compound & system & theory & remark & electron Schottky barrier height with polarization pointing away from the interface [eV] & electron SBH at the interface on the head side of the polarization vector [eV] & hole Schottky barrier height with polarization pointing away from the interface [eV] & p-type Schottky barrier with polarisation pointing towards the interface [eV] \\
\hline
short-circuited Ru(0001)/HfO₂(111)/Ru(0001) capacitor with a polar Pca2_1 film & 6 cation planes thick, hcp Ru strained to fit the film, abrupt single-domain model, polarization counted from cubic fluorite, with 1/2 O removed and 1/2 N added for each outermost cation at its top interface, polarized away from the top interface & TASK on r²SCAN+rVV10 geometries & the same calculation in HSE06 missed its lab check & 2.50 & 2.85 & 3.33 & 2.98 \\